Computed values

When the reaction Si-H* + NiCp2 → Si-Ni(C5H5)* + CpH (ligand exchange on a hydrogen-ended surface) on Si(100)-2×1 with both atoms of every dimer capped by a single H (1.18 nm² cell) is calculated with r2SCAN+rVV10 (remark: its electronic state is in doubt), the change in activation energy on including ZPE, with the adsorbed state as the initial state is -0.02 eV and the ZPE correction to the apparent activation barrier, measured from the separated reactants is -0.01 eV.
When solid Mn(C2H12B2N)2 (C2H12B2N has SMILES [BH3-][N+]([BH3-])(C)C) (molecular crystal, space group I-42d, 4 formula units per primitive cell) is calculated with rev-vdW-DF2, the mass per unit volume is 1.119 g/cm3, the lattice constant a is 11.222 Å, the lattice constant c is 18.703 Å and the frequency of the lowest optical mode at the Γ point is 39 cm-1.
When polar orthorhombic (Pca21) HfO2 with La on 6.25% of the cation sites and compensating vacancies on 1.56% of the O sites (clamped to the polar phase's (111) plane at 0% biaxial strain, in its own lowest orientation, one quasi-random Hf30La2O63 cell) is calculated with PBEsol (remark: not checked against measurements), the relative energy (polar Pca2_1 film = 0) is 0.0 meV per formula unit.
We ran HSE06 on r2SCAN geometries on an O atom (bonded to 1 In, 1 Ga and 1 Zn; 2.97 Å from the defect) at an O vacancy with one H 2.8 Å away (charge -1; as H on metal; the missing O was bonded to 2 Ga and 2 Zn; the metals nearest to the vacant site are Ga at 1.5 Å, Ga at 1.6 Å, Zn at 2.5 Å, Zn at 2.8 Å and Ga at 3.6 Å) in InGaZnO4 in a low-density amorphous state at 5.24 g/cm³ (remark: such values missed their lab check; a learned potential made the glass; metals trap two of the electrons, and in HSE06 such forms are almost never as stable as charge +1) and found that its ¹⁷O NMR quadrupolar coupling parameter C_Q is 4.73 MHz.
When the aqueous conversion of [Cu(H3SiO4)2]⁻ (linear, singlet, ligand bound by 2 O, protonated at O ×6) to [Cu(H3SiO4)2(H2O)]⁻ (trigonal planar, singlet, ligand bound by 2 O, protonated at O ×6) (balanced by liquid water; ligand, in any protonation state: silicate) is calculated with ωB97M-V/SMD//B3LYP-D4 with 12 explicit outer waters and a learned potential's vibrations (remark: not checked against measurements; unsure by about 10 kJ/mol), the standard ΔG at 25 °C is 13.0 kJ/mol.
When the reaction Rh(acac)(CO)2* + O* → Rh(CH3C(O)CHC(CH2)O)(CO)2* + OH* on Rh(211) precovered with 7.9 O per nm² (1.78 nm² cell, acac: acetylacetonate) is calculated with rev-vdW-DF2 (remark: this method missed its lab check on clean surfaces' barriers; the surface itself rearranges; the layer rearranges into a higher form than its reference, and a lower one may exist; the barrier may be too high, as the path starts above the reactants' lowest state), the E_act vs. separately adsorbed reactants is 1.41 eV.
When grain-boundary diffusion of Pd along the (10-12)[1-210] symmetric tilt boundary of hcp Ru is calculated with RPBE (remark: the same calculation in r2SCAN missed its lab check), the Q = E_f + E_m along [1-210] (E_f = 0 if no defect must form) is 3.57 eV, the Q = E_f + E_m along [10-1-1] (E_f = 0 if no defect must form) is 3.94 eV, the activation energy in the easiest direction minus the bulk value is -1.06 eV and the segregation-corrected activation energy difference, Q_gb + E_seg − Q_bulk (easiest direction) is -1.38 eV.
We ran r2SCAN+rVV10 on an F atom (bonded to Cl) of intact adsorbed ClF3 on pristine anatase TiO2(101) (coverage 0.86 per nm²) (remark: at best metastable, as a reacted form is lower) and found that its length of the F–Cl bond is 1.68 Å and its height z (z = 0 at the top heavy atom of the adsorbate-free surface) is 3.1 Å.
We ran PBEsol on HSE06 geometries on calcium incorporated on the gallium sublattice neighboring the nitrogen vacancy in wurtzite gallium nitride (charge +1, spin 1/2, about Cs symmetry, nucleus: Ga with 3 N at 1.88 to 1.89 Å, 3.61 Å from the atom with the most spin) (remark: rough, as it's sensitive to the k-mesh; the isotropic part lacks core polarization) and found that its isotropic hf interaction constant a of ⁶⁹Ga is 12.7 MHz and its Ga-69 dipolar hyperfine constant A_dip (A∥ = A_iso + 2A_dip) is 21.3 MHz.
When the band of the C-C stretch of CH3 bonded to C (mixed with the rock of CH3 bonded to C; the lower in wavenumber of 2 such; 3 modes per cell) at the reacting site after the step O-H* + Hf(OEt)4 → O-Hf(OEt)3* + EtOH on hydroxylated α-cristobalite SiO2(101) (single silanols, 4.9 OH/nm²) (1.6 nm² cell) is calculated with PBEsol (remark: not checked against measurements; the product may have lower forms), the I_IR per cell (E ⊥ surface) is 17 km/mol.
When antipolar orthorhombic (Pbca) Hf0.5Zr0.5O2 with Y on 12.5% of the cation sites and compensating vacancies on 3.12% of the O sites (clamped to the polar phase's (001) plane at -2% biaxial strain, in its own lowest orientation, one quasi-random Hf14Zr14Y4O62 cell) is calculated with HSE06 on r2SCAN+rVV10 geometries (remark: not checked against measurements), the relative energy (polar Pca2_1 film = 0) is -32.4 meV per formula unit.
When the reaction Cu(dmap)2* → Cu(CH3N(CH3)CH2CH(CH2)O)(dmap)* + H* on Al-terminated θ-CuAl2(001) precovered with 1.6 dmap per nm² (1.83 nm² cell, dmap: 1-dimethylamino-2-propoxide) is calculated with optB88-vdW//rev-vdW-DF2 (remark: the same calculation in rev-vdW-DF2 missed its lab check on clean surfaces' barriers; the surface itself rearranges; the layer rearranges into a higher form than its reference, and a lower one may exist; it binds differently on the clean surface), the TS energy shift, covered minus clean surface, gas-referenced is 1.29 eV.
When substitutional C on an O site near the amorphous SiO2/amorphous InGaZnO4 interface (2.5 Å into the amorphous InGaZnO4 from interface 2) is calculated with r²SCAN (remark: one site in one model; shallow levels aren't counted; includes a wider rearrangement of the stack), the stable charge state at the VBM of amorphous InGaZnO4 is 6 e and the stable defect charge for the Fermi level at the bottom of the conduction band of amorphous InGaZnO4 is 4 e.
We ran PBEsol on HSE06 geometries on a Ge dangling bond (backed by three O) (charge -1; 3.4 Å into the amorphous GeO2 from the interface; nearest its centre are Ge at 0.0 Å, O at 1.9 Å and O at 1.9 Å) in a stack of GeO2/Ge(001) stack (remark: atoms' shifts narrowly missed their lab check; one small model of the interface) and found that its defect-induced chemical shift of the oxygen 1s binding energy (initial state, one atom, higher-valued of 2 environments at 3.9 Å from the defect centre) is -0.33 eV, its change in O 1s binding energy on introducing the defect (initial-state model, single atom, lower in value of 2 kinds of site 4.0 Å from the defect centre) is -0.50 eV, its defect-induced chemical shift of the oxygen 1s binding energy (initial state, one atom, higher-valued of 2 environments at 4.0 Å from the defect centre) is -0.27 eV and its initial-state O 1s XPS shift produced by the defect at a single atomic site 4.1 Å from its center is -0.36 eV.
We ran HSE06 on Ga on Zr's site next to Ta on Zr's site in monoclinic ZrO2 (P21/c) (charge -1, spin 1/2, about C1 symmetry, nucleus: O with 1 Ta at 2.03 Å and 2 Zr at 2.09 to 2.12 Å, 2.03 Å from the atom with the most spin) and found that its Fermi contact hyperfine coupling a_iso of ¹⁷O is 3.76 MHz, its anisotropic ¹⁷O hyperfine coupling constant b (A∥ = a + 2b) is -4.02 MHz, its nuclear quadrupole coupling constant of ¹⁷O is 2.42 MHz, its quadrupole asymmetry parameter is 0.81, its local spin population from Voronoi analysis is 0.045 electrons and its N_p↑ − N_p↓ in the atom's PAW sphere is 0.004 electrons.
We ran r²SCAN on a Zn atom (bonded to 4 O; 3.55 Å from the defect) at an O vacancy (charge 0; the missing O was bonded to 4 Zn; nearest metals Zn at 1.5 Å, Zn at 1.8 Å, Zn at 1.9 Å, Zn at 2.5 Å and Zn at 3.3 Å) in amorphous gallium zinc oxide with an atomic Ga:Zn ratio of 1:5 (remark: not checked against measurements; a learned potential made the glass; with the core hole its sign may differ) and found that its ΔE_B(Zn 1s, initial state) with respect to the pristine-film Zn average is -0.16 eV and its ΔE_B(Zn 1s, initial state) with respect to the same site in the defect-free cell is -0.01 eV.
We ran PBEsol on Sn_4 cluster on the clean TiC(100) surface (lowest form found, unreacted with the surface) (remark: the same calculation in r2SCAN+rVV10 missed its lab check; the program warned about an electronic state) and found that its per-atom atomisation energy of the adsorbed cluster into gas-phase atoms, leaving the clean slab is 4.02 eV.
We ran RPBE on B solute at a Σ7 (111) twist boundary in fcc Cu (one solute atom per 1.16 nm²) (remark: only its sign in r2SCAN was checked against measurements) and found that its Rice-Wang change in work of separation per solute atom, solute at its most stable site on either fracture surface (negative if embrittling) is 0.28 eV.
When Cl-covered InP(110) at a coverage of 10.9 Cl atoms/nm², starting from the clean surface (1.47 nm² cell) is calculated with HSE06//r2SCAN+rVV10 (remark: a rebuilt layer, which a real surface needn't reach; r2SCAN+rVV10 missed its lab check on level shifts), the vacuum-referenced VBM of the slab's upper half is -7.30 eV and the LUMO level of the upper half of the slab relative to vacuum is -5.20 eV.
When Ca on Y's site next to Si on Y's site in cubic Y2O3 (Ia-3) (charge 0, C1 symmetry) is calculated with r²SCAN, the mean Si–O distance (defect Si to 4 O neighbours) is 1.685 Å and the total spin moment m_spin is 0 μ_B.
We ran ωB97X-D3(BJ) on the gas-phase abstraction Ti(CH3)2Cp2 + CH3 → Ti(CH2)(CH3)Cp2 + CH4 and found that its S(TS) − S(separated reactants) at 298 K and 1 bar on the doublet spin surface is -136.2 J/(mol K) and its ΔZPVE from the separated reactants to the doublet TS is -1.6 kJ/mol.
We ran RPBE//r2SCAN+rVV10 on the reaction H(surface) + 1/2 Cl2(g) → Cl(surface) + 1/2 H2(g) on 4H-SiC(000-1), with one H on each top C atom, after replacing 1.0 H per nm² by Cl (0.98 nm² cell) (remark: r2SCAN+rVV10 missed its lab check on metals; on the hexagonally stacked one of this polytype's two terraces) and found that its mean energy change of the reaction on going from zero to this coverage is 0.05 eV.
We ran HSE06-D3(BJ)//r2SCAN+rVV10 on the ligand transfer F* + AlCl(CH3)2 → CH3* + AlFCl(CH3), which hands CH3 to a top Al atom (originally bonded to 3 O and 3 F; already with 1 CH3 in place of as many F) on α-Al2O3(0001) slab with a fluorinated surface holding 15.3 F per nm² (1.37 nm² cell) (remark: not checked against measurements; a surface atom is also pulled from its site; other bonds change too; the product has a lower form) and found that its ΔE_rxn (separated reactants → separated products) is 1.83 eV and its desorption energy of the product molecule is 1.43 eV.
When the first transition state in the aqueous cleavage of the Si-O bond of Si(OH)3-OH by acid hydrolysis with H3O⁺ (6 further explicit waters, etchant at 1 mol/L, associative path; at this point: Si-O forms and H transfer) is calculated with B3LYP-D4/C-PCM, the Si(central)–O(leaving) bond length is 1.732 Å, the imaginary frequency (absolute value) is 196 cm-1, the forming Si–O bond distance is 2.281 Å and the ∠(incoming group···central atom–leaving group) is 178 degrees.